formula; space group; case; functional; remark; result
Co2Cu(110) slab; I4/mmm; 9.0 Å film; DFT (PBE); -; magnetic moment 1.14 μB/atom
pyrite-type NiS2; Pa-3; (110) surface, 7.8 Å film; revPBE; -; WF 5.00 eV
GaB5P3As3; P3m1; substitutional lead on the boron site (site 3 of 5), 1 in 15; DFT (PBEsol); -; substitutional energy 3.25 eV
θ-TaN; -; neutral nitrogen vacancy, 36-atom cell; DFT (PBEsol); -; N(E) within ~0.4 eV of EF 0.215 states/eV per atom
InGaPAs; R3m; (11-20) surface, 4.1 Å film; HSE06@PBE; -; conduction band minimum below the vacuum level 3.34 eV
hcp Pd(10-10) slab; -; 7.1 Å film; DFT (PBE); doubtful: the cells may differ in a second way, such as a distortion that only some of them made, so their differences needn't come from the stated change; N(E) within ~0.2 eV of EF 2.001 states/eV per atom
Li4Cl3Br; C2/m; (010) surface, 7.3 Å film; DFT (PBE); doubtful: it includes the strain energy of another functional's geometry; specific surface energy 0.29 J m-2
WP; P-6m2; neutral phosphorus on the tungsten site, 36-atom cell, P-rich; r2SCAN meta-GGA; -; energy of formation 2.78 eV
In5As4Sb; Cm; -; DFT (PBEsol); -; "unit-cell parameter a 7.563 Å; length of lattice vector b 4.367 Å; lattice parameter c 18.03 Å"
BiSbTeSe2; -; 2D slab; RPBE; doubtful: it includes the strain energy of another functional's geometry; enthalpy of mixing from the two-dimensional end members BiSbTe3 and BiSbSe3 of the same structure type 13.80 meV/atom
Li2PdO2(010) slab; Immm; 5.7 Å film; DFT (PBE); -; specific surface energy 0.62 J m-2
Mg3SeO6; R-3; -; DFT (PBEsol); -; "density 4.012 g/cm³; average nearest-neighbor distance 1.876 Å; unit-cell parameter a 8.398 Å; lattice parameter c 10.08 Å; average distance d_avg from Se to the 6 nearest atoms 1.809 Å"